crystal, case, method, remark, result
"trifluoroacetylacetone (enol) adsorbed on hydroxylated monoclinic HfO2(-111), with 2.3 terminal OH and 2.3 bridging OH per nm²", "coverage 0.76 per nm², reacted: split into C5H4O2F3 (on Hf) and H (on O), 1 O-H bond opened", r²SCAN+rVV10, not checked against measurements; other products may be lower, reactive adsorption energy from the gas (negative if exothermic) -2.17 eV
the gas-phase dissociative electron attachment e⁻ + ClO → O + Cl⁻, -, B2GP-PLYP-D3(BJ)//ωB97X-D3(BJ), not checked against measurements, thermochemical threshold energy at 0 K -0.99 eV
reaction SiH3SiHSiH3* → SiH3SiH* + SiH3* on Mo/Si-terminated tetragonal MoSi2(110), -, harmonic transition-state theory on RPBE//rev-vdW-DF2, an adsorbate has partly split, log10 of the forward rate constant in s⁻¹ (200 °C) 7.5; log10 of the forward rate constant in s⁻¹ (300 °C) 8.5; log10 of the forward rate constant in s⁻¹ (400 °C) 9.2
otherwise hydrogen-covered germanium (110) surface, "reaction PH2C(CH3)3(g) → PHC(CH3)3* + H* (dissociative adsorption) at two bonded surface atoms (bare Ge and bare Ge), 1.36 nm² supercell", transition-state theory on HSE06-D3(BJ)//r²SCAN+rVV10, r2SCAN+rVV10 missed its lab check on barriers, "log10 of the rate constant of crossing the barrier in s⁻¹ (from the adsorbed state, 300 °C) 3.9; log10 of the rate constant of crossing the barrier in s⁻¹ (from the adsorbed state, 400 °C) 5.2; log10 of the rate constant of crossing the barrier in s⁻¹ (from the adsorbed state, 500 °C) 6.3"
"Si(001)-2×1, otherwise covered with H, at −3.0% in-plane strain", "reaction Cl* + H* → HCl(g) (recombinative desorption) at neighbouring atoms of two dimers in one row (Si-Cl and Si-H), 2.22 nm² supercell", r²SCAN+rVV10, "not checked against measurements; a state with two lone dangling bonds may have a lower, spin-polarized form", "reaction energy (to the separated products) 3.20 eV; reaction energy (to the adsorbed products, before desorption) 3.07 eV; desorption energy of the gaseous product 0.13 eV"
the gas-phase reaction W(OEt)6 → W(OH)(OEt)5 + C2H4, -, ωB97M(2)//PBE0-D3(BJ), not checked against measurements, reaction enthalpy at 298 K 71.8 kJ/mol
non-crystalline InGaZnO4, "Zn atom (bonded to 5 O at 1.91 to 2.13 Å), defect-free, melt-quenched sample 6", r²SCAN, such values missed their lab check; a learned potential made the glass, quadrupole coupling C_Q of ⁶⁷Zn 18.7 MHz; field-gradient asymmetry η 0.69
fourth transition state in the aqueous cleavage of the Si-N bond of Si(NH2)2F-NHSiH3 (a cluster model of silicon nitride) by water (helped by H2SO4), "3 further explicit waters, etchant at 1 mol/L, its parts already together, associative path; at this point: H transfer", B3LYP-D4/C-PCM, -, Si-N distance (bond to the leaving group) 1.767 Å; magnitude of the imaginary frequency 530 cm-1
interstitial O2 in a-InGaZnO with In:Ga:Zn = 1:1:2, "void-adjacent site, q = 0 geometry: triplet O2, no metal bond on one O, d(O–Zn) = 2.46 Å for the other, E_F = E_CBM, referenced to gas-phase O2", HSE06 (relaxed in HSE06), "a learned potential made the glass; not checked against measurements, and a related check on crystals missed; without dispersion; one site in one model", formation energy (charge 0) 0.73 eV; formation energy (charge -1) 0.32 eV; formation energy (charge -2) -0.03 eV
gaseous Co(CO)(NO)(CNMe), name: carbonyl(methyl isocyanide)(nitrosyl)cobalt, r²SCAN-D4//ωB97X-D3(BJ), not checked against measurements, adiabatic ionization energy 7.02 eV; vertical electron affinity 0.85 eV
"hydroxylated anatase TiO2(001), OH_t density = 4.7 nm⁻² (t = terminal)", "reaction O-TiCl3* + H2O → O-TiCl2(OH)* + HCl (co-reactant's ligand exchange; following O-H* + TiCl4 → O-TiCl3* + HCl; the grafted Ti is bonded to one O and one OH of the surface), 1.28 nm² supercell", rev-vdW-DF2//r²SCAN+rVV10, not checked against measurements; other bonds change too, reaction energy (from the separated reactants to the separated products) -0.15 eV
single Li impurity atom in H-free SiOC glass with 9% C, "charge state +1, E_F at midgap, averaged over the lowest-energy site of each cell", r²SCAN, not checked against measurements; the glass is a bond-switching model, solution energy (against bulk Li) -1.69 eV; solution energy (against a free Li atom) -3.27 eV